Formula	Case	Method	Remark	Result
the hcp Ru(0001) / Lu-terminated C15 Al2Lu(111) junction	listed from the bottom up, matched at 4:1 surface cells, strained by up to 0.4%, close-packed rows parallel	r²SCAN	an idealized interface	interface plane spacing, Ru (lower) / Al2Lu (upper) 0.94 Å; smallest Ru–Al spacing between the lower Ru and the upper Al2Lu 2.55 Å; smallest Ru–Lu spacing between the lower Ru and the upper Al2Lu 2.87 Å
Al-terminated θ-CuAl2(110) / 7 atomic planes of N-terminated rock-salt TaN(111) / Al-terminated θ-CuAl2(110) junction	stacking sequence from the bottom, 3:7:3 surface-cell match, coherency strain at most 2.1%, relative azimuthal rotation of close-packed rows between neighbours 17° then 17°	r²SCAN	an idealized interface	interlayer distance between the lower CuAl2 and TaN 1.61 Å; minimum Al–N separation across the lower CuAl2/TaN interface 1.91 Å; minimum Al–Ta separation across the lower CuAl2/TaN interface 2.96 Å; minimum Cu–N separation across the lower CuAl2/TaN interface 2.11 Å; minimum Cu–Ta separation across the lower CuAl2/TaN interface 3.18 Å
Ru(0001)/NiAl(110) junction between hcp Ru and CsCl-type NiAl	bottom-up layer order, 13:7 surface-cell ratio, up to 1.1% applied strain, close-packed rows parallel	r²SCAN	an idealized interface	interface plane spacing, Ru (lower) / NiAl (upper) 2.19 Å; smallest Ru–Al spacing between the lower Ru and the upper NiAl 2.53 Å; smallest Ru–Ni spacing between the lower Ru and the upper NiAl 2.55 Å
N-terminated rock-salt TiN(111) / bcc Mo(110) junction	bottom-up layer order, 9:10 surface-cell ratio, up to 0.7% applied strain, close-packed rows parallel	r²SCAN	an idealized interface	interlayer spacing (between the lower TiN and the upper Mo) 1.24 Å; shortest N-Mo nearest-neighbor distance across the Mo-on-TiN interface 2.07 Å; shortest Ti-Mo nearest-neighbor distance across the Mo-on-TiN interface 2.92 Å
CsCl-type NiAl(110) / 6 atomic planes of Ta-terminated anti-CdI2-type Ta2N(0001) / CsCl-type NiAl(110) junction	stacking sequence from the bottom, 8:11:8 surface-cell match, coherency strain at most 3.2%, relative azimuthal rotation of close-packed rows between neighbours 8° then 8°	r²SCAN	an idealized interface	interlayer distance between the lower NiAl and Ta2N 2.29 Å; minimum Al–N separation across the lower NiAl/Ta2N interface 3.62 Å; minimum Al–Ta separation across the lower NiAl/Ta2N interface 2.63 Å; minimum Ni–N separation across the lower NiAl/Ta2N interface 3.44 Å; minimum Ni–Ta separation across the lower NiAl/Ta2N interface 2.50 Å
fcc Cu(111) / Zr-terminated P6/mmm Zr4Al3(10-10) junction	layers listed bottom to top, 15:3 commensurate supercell, up to 2.5% strain, close-packed directions misaligned by 16° between successive crystals	r²SCAN	an idealized interface	interface plane spacing, Cu (lower) / Zr4Al3 (upper) 0.80 Å; smallest Cu–Al spacing between the lower Cu and the upper Zr4Al3 2.37 Å; smallest Cu–Zr spacing between the lower Cu and the upper Zr4Al3 2.76 Å
C11b MoSi2(110) / 4 atomic planes of bcc Ta(110) / C11b MoSi2(110) junction	stacking sequence from the bottom, 3:7:3 surface-cell match, coherency strain at most 2.1%, relative azimuthal rotation of close-packed rows between neighbours 6° then 6°	r²SCAN	an idealized interface	interlayer spacing (between the lower MoSi2 and the Ta) 2.33 Å; shortest Si–Ta distance across the interface between the lower MoSi2 and the Ta layer 2.63 Å; shortest Mo–Ta distance across the interface between the lower MoSi2 and the Ta layer 2.73 Å
fcc Cu(111) / 4 atomic planes of fcc Rh(111) / fcc Cu(111) junction	ordered from bottom to top, strained by ≤ 3.9%, parallel close-packed rows, top and bottom leads aligned	r²SCAN	an idealized interface	interlayer spacing at the Rh/top Cu interface 2.17 Å; minimum Rh–Cu distance between the Rh and the top Cu 2.63 Å
rock-salt TiN(001) / L12 Al3Sc(111) junction	bottom-up layer order, 10:3 surface-cell ratio, up to 1.8% applied strain, close-packed rows parallel	r²SCAN	an idealized interface	interlayer spacing (between the lower TiN and the upper Al3Sc) 2.55 Å; d_min(N–Al) between the lower TiN and the upper Al3Sc 2.06 Å; d_min(N–Sc) between the lower TiN and the upper Al3Sc 2.33 Å; d_min(Ti–Al) between the lower TiN and the upper Al3Sc 2.83 Å; d_min(Ti–Sc) between the lower TiN and the upper Al3Sc 3.04 Å
the hcp Ru(0001) / Si-terminated fluorite CoSi2(111) junction	listed from the bottom up, matched at 16:9 surface cells, strained by up to 2.1%, close-packed rows parallel	r²SCAN	an idealized interface	interface plane spacing, Ru (lower) / CoSi2 (upper) 1.92 Å; smallest Ru–Si spacing between the lower Ru and the upper CoSi2 2.27 Å; smallest Ru–Co spacing between the lower Ru and the upper CoSi2 2.73 Å